Simulation summary

At the PBEsol level, ordered Cd0.5Zn0.5S (P3m1, trigonal) shows a calculated electronic band gap of 1.29 eV.